First-principles data

r2SCAN molecular dynamics predicts that one impact of a neutral 50 eV Ar atom on hydroxylated monoclinic HfO2(-111), with 2.3 terminal OH, 2.3 bridging OH and 2.3 H2O per nm² (incident along the normal, aimed at a point 0.1 Å from the highest Hf atom, on a line that passes 1.78 Å from O 1.0 Å below the top and 0.10 Å from Hf 2.1 Å below the top, slab at 0 K, depths below the host's highest atom, negative above it) (remark: the pseudopotentials make the closest collision's repulsion too high; the total energy wasn't well conserved; one trajectory, not a mean) has a projectile's kinetic energy 0.8 fs into the simulation of 50.03 eV, a projectile's kinetic energy 5 fs into the simulation of 50.04 eV, a projectile's kinetic energy 9.2 fs into the simulation of 49.82 eV, a projectile's kinetic energy 13.4 fs into the simulation of 48.53 eV, a projectile's kinetic energy 17.6 fs into the simulation of 40.50 eV and a projectile's kinetic energy 23.1 fs into the simulation of 0.87 eV.
HSE06 ΔSCF on r2SCAN+rVV10 geometries predicts that an O atom (in C4H9O2Sb; bonded to C and Sb; accepting an H bond from O; one of 2 alike) of the adsorbed product of the step O-Sb(OEt)2* + H → O-Sb(OEt)(OCHMe)* + H2 (earlier: Sb(OEt)3 binds at O-H and loses OEt as EtOH) on OH-terminated α-cristobalite SiO2(101) bearing 4.9 single Si–OH groups per square nanometer (adsorbate coverage of 0.61 per nm²) (remark: not checked against measurements; the product may have lower forms; less sure, as electrons probably drifted into a level that the hole pulls down) has a core-level O 1s binding-energy shift (relative to O bonded to C and Sb in gaseous Sb(OEt)3) of 0.21 eV.